Calculated properties

formula & symmetry & functional & remark & result \\
\hline
germanium-I & - & PBE & - & density of states within about 0.4 eV of the Fermi level 0.044 states/eV per atom \\
hcp Zn & P63/mmc & PBE & - & density of states within about 0.4 eV of the Fermi level 0.190 states/eV per atom \\
B2 IrAl & Pm-3m & r2SCAN & doubtful & density of states within about 0.4 eV of the Fermi level 0.244 states/eV per atom \\
MgCd$_{5}$ & P$\bar{6}$2m & PBE & - & density of states within about 0.4 eV of the Fermi level 0.272 states/eV per atom \\
YCu & Pm-3m & PBE & - & density of states within about 0.4 eV of the Fermi level 0.734 states/eV per atom \\
fcc iridium & - & PBE & - & density of states within about 0.4 eV of the Fermi level 0.987 states/eV per atom \\
Be$_{2}$ZnCu$_{3}$ & P$\bar{3}$m1 & LAK & - & density of states within about 0.4 eV of the Fermi level 0.227 states/eV per atom \\
Sn$_{2}$Si & I4$_{1}$/amd & PBE & - & density of states within about 0.4 eV of the Fermi level 0.427 states/eV per atom \\
Al$_{3}$Pb & Pm$\bar{3}$m & PBEsol & doubtful & density of states within about 0.4 eV of the Fermi level 0.479 states/eV per atom \\
ScAl$_{2}$In & P4/mmm & PBE & - & density of states within about 0.4 eV of the Fermi level 0.379 states/eV per atom; energy of mixing from ScAl3 and ScIn3 in the Pm-3m structure 55.40 meV/atom \\
Ti2VB6 & R-3m & LDA & - & density of states within about 0.4 eV of the Fermi level 0.266 states/eV per atom; shear modulus (Hill average) 269.1 GPa; Young's modulus (Hill average) 615.8 GPa; highest zone-centre vibration of the computed cell 946.3 cm⁻¹; energy of mixing from TiB2 and VB2 in the P6/mmm structure 4.089 meV/atom; Poisson's ratio (Hill average) 0.144 \\
WC-type molybdenum monocarbide & - & PBEsol & - & density of states within about 0.4 eV of the Fermi level 0.224 states/eV per atom; Drude plasma energy (mean over directions) 4.293 eV; Drude plasma energy (in the basal plane) 4.447 eV; Drude plasma energy (along c) 3.967 eV; resistivity times mean free path, ρλ (mean over directions) 16.09 10⁻¹⁶ Ω m²; resistivity times mean free path, ρλ (in the basal plane) 15.16 10⁻¹⁶ Ω m² \\
Al & Fmmm & PBE & - & density of states within about 0.4 eV of the Fermi level 0.388 states/eV per atom \\
CoNiSi$_{4}$ & P4/mmm & TPSS & - & density of states within about 0.4 eV of the Fermi level 0.208 states/eV per atom \\
hexagonal tantalum diboride & - & LDA & - & density of states within about 0.4 eV of the Fermi level 0.318 states/eV per atom \\
fluorite-type lutetium dihydride & Fm$\bar{3}$m & r2SCAN & doubtful & density of states within about 0.4 eV of the Fermi level 0.165 states/eV per atom \\